Calculations on cubic thallium manganese fluoride (space group Pm$\bar{3}$m, no. 221) (uniaxially strained by -1% along [001]) with LDA+U yield a net magnetic moment μ of 0.00 μB per atom. Calculations on Au3CoSn3 (space group R-3) with rev-vdW-DF2 yield a net magnetic moment μ of 0.18 μB per atom. Calculations on rhombohedral GdOH (space group R$\bar{3}$m, no. 166) (ε$_{biax}$ = -1.5% in the (0001) plane) with PBEsol+SOC yield a net magnetic moment μ of 2.32 μB per atom. Calculations on NbMoGa6 (space group P4/mmm) with DFT-HSE06 yield a net magnetic moment μ of 0.12 μB per atom. Calculations on rhombohedral Hf$_{2}$MnOs$_{3}$ (space group R$\bar{3}$m, no. 166) with DFT-r2SCAN yield a net magnetic moment μ of 0.38 μB per atom. With MGGAC, we obtain for trigonal AcFeO$_{6}$Br (space group P312, no. 149) (keeping the AcFeO$_{6}$I lattice) (remark: doubtful) a net magnetic moment μ of 0.22 μB per atom. Calculations on orthorhombic Mn$_{5}$Al$_{6}$ (space group Immm, no. 71) with DFT-HSE06 yield a net magnetic moment μ of 1.66 μB per atom. Calculations on Sr4CrFeO6 (space group C2/m) (+0.8% uniaxial strain along [001]) with DFT (LDA) yield a net magnetic moment μ of 0.00 μB per atom. Calculations on monoclinic Pt$_{10}$CoNi (space group P2/m, no. 10) with DFT-HSE06 (remark: not the ground state) yield a net magnetic moment μ of 0.52 μB per atom. With r²SCAN+rVV10, we obtain for cubic Mn$_{4}$C (space group Pm$\bar{3}$m, no. 221) a net magnetic moment μ of 2.44 μB per atom. Calculations on tetragonal CoNi$_{2}$Zn (space group P4mm, no. 99) with MVS yield a net magnetic moment μ of 0.72 μB per atom. Calculations on rhombohedral Hf$_{2}$Mn$_{3}$Fe (space group R$\bar{3}$m, no. 166) (ε$_{biax}$ = +1.5% in the (10$\bar{1}$0) plane) with DFT-PBEsol yield a net magnetic moment μ of 0.53 μB per atom.